Compound & Space group & Theory & Largest linear electro-optic coefficient [pm/V] & max. electro-optic FOM (n³r) [pm/V] & Largest n³r divided by the dielectric constant along the field [pm/V] \\
\hline
Al5As3S3 & Pmm2 & r2SCAN meta-GGA & 1.28 & 19.7 & 2.15 \\